First-principles data

Ru3 W1 (Pmmn) by r2SCAN+SOC -> V/N 14.1 Å³/atom
Li1 Na1 Nb2 O4 (P-6m2), 2:2 superlattice by PBEsol -> theoretical energy band gap 1.52 eV
ZnSiN2 (P3m1) by PBEsol -> harmonic mean of the directional hole effective masses 0.635 m_e, VRH shear modulus G 94.91 GPa, modulus of elasticity (Hill average) 243.2 GPa, elastic tensor component C11 321.4 GPa, elastic tensor component C12 126.5 GPa
TeSeO6 (R-3), +1.2% uniaxial strain along [0001] by r2SCAN -> mean lateral strain ε_lat -0.453 %
Ba2AuBi (Fm-3m) by M06-HF -> theoretical minimum direct energy gap 5.388 eV
CaMgTe2 (R-3m) by GLLB-SC -> theoretical energy band gap 3.41 eV
CoSi2N2S2 (C2/m), at 2 GPa by rVV10 -> maximum local spin moment 0.956 μB
La1 Li1 O6 Sn2 (R3) by PBEsol (remark: without LO-TO splitting) -> top zone-centre optical mode 713 cm-1
LaSbS2F2 (Pmn21), +2.25% biaxial strain in the (001) plane, other dimensions held by r2SCAN (remark: without LO-TO splitting) -> top zone-centre optical mode 386 cm-1
B2 Hf1 Ta1 (Amm2) by rev-vdW-DF2 -> V/N 12.0 Å³/atom
Ga3 Sc1 Se2 Te4 (R3m) by LDA (remark: doubtful: it includes the strain energy of another functional's geometry) -> enthalpy of formation -0.47 eV/atom
Au1 Cs1 K1 P1 (P2_1/m), at 2 gigapascals by AM05 -> theoretical minimum direct energy gap 0.778 eV
Ag1 La5 (P4/mmm), (110) plane strained biaxially by +3% by LDA -> mean density of states in a window of roughly ±0.2 eV centred on EF 1.637 states/eV per atom
Al4 Cu1 Ir2 Pt1 (P4mm) by PBEsol -> V/N 13.5 Å³/atom
S4 Se2 Sn2 Zr1 (P3m1), uniaxial [11-20] strain of +3%, laterally clamped by r2SCAN+D3(BJ) (remark: without LO-TO splitting) -> top zone-centre optical mode 339 cm-1
Al3 Ga1 Ru6 W2 (I4mm) by r2SCAN -> mean density of states in a window of roughly ±0.4 eV centred on EF 0.494 states/eV per atom
As1 Nb2 P1 (Pc) by r2SCAN+D3(BJ) -> enthalpy of formation -0.97 eV/atom
S8 Si1 Sn3 (P-4) by PET-OMAD-S (machine-learned potential) -> VRH shear modulus G 12.10 GPa, modulus of elasticity (Hill average) 29.93 GPa, highest Γ-point phonon frequency of the simulation cell 526.0 cm-1, alloy formation enthalpy from the I-42d parent compounds SiS2 and SnS2 -5.448 meV per atom, Poisson's ratio νH in the Hill approximation 0.236, polycrystalline longitudinal sound velocity 3.208 km/s
As5 Ga2 Sb3 (R3m) by MACE-MPA-0 (machine-learned potential) -> V/N 30.2 Å³/atom
Ag6 Al1 Ga3 La2 (P-6m2), in the Sr2Ag6AlGa3 lattice by PBEsol -> minimum optical phonon frequency ω_min at the Γ point (imaginary modes negative) 44.96 cm-1
Al2 Au2 S1 Se3 (C2) by r2SCAN -> theoretical energy band gap 2.28 eV
F6 Mg1 Pb1 (R-3) by HSE06 -> enthalpy of formation -2.62 eV/atom
Pt1 Si1 Ti1 (F-43m) by PET-OMat-S+D3(BJ) (machine-learned potential) -> enthalpy of formation -0.94 eV/atom
Al1 Au2 Ga1 O4 (Pmma) by PBEsol (remark: doubtful: the gap is so narrow that the bands may be inverted) -> harmonic mean of the directional hole effective masses 0.705 m_e
Ca1 In1 Pb1 Sc1 (F-43m) by optB88-vdW -> bulk elastic modulus 46 GPa
Al3 N7 Sc4 (R3m) by r2SCAN -> crystallographic density Dx 4.239 g/cm^3, mean nearest-neighbor separation 2.141 Å, unit cell dimension a 3.054 Å, c lattice constant 52.21 Å, mean Al-site bond distance (CN = 6) 2.098 Å
Ba1 Ga2 O4 (Fd-3m) by r2SCAN+D4 -> harmonic mean of the directional hole effective masses 1.836 m_e, highest Γ-point phonon frequency of the simulation cell 715.5 cm-1
B2 C2 Sc1 (I4/mcm) by r2SCAN -> crystallographic density Dx 3.307 g/cm^3, mean nearest-neighbor separation 1.708 Å, unit cell dimension a 5.258 Å, c lattice constant 6.582 Å, mean Sc-site bond distance (CN = 16) 2.594 Å; vs experimental value: B2 C2 Sc1 (Pbam): density = 3.35 g/cm³ (from unit cell)
Co6 Hf1 Sc4 Zr1 (I4/mmm) by r2SCAN -> magnetization M 0.22 Bohr magnetons per atom
Zr5Ir (Cmmm) by r2SCAN+SOC -> mean density of states in a window of roughly ±0.2 eV centred on EF 1.364 states/eV per atom
I6 Li1 Rb1 Te1 (P312) by HSE06 -> theoretical energy band gap 2.74 eV
As2 W1 (C2/m), +2% [010] uniaxial strain by LDA -> mean density of states in a window of roughly ±0.2 eV centred on EF 0.421 states/eV per atom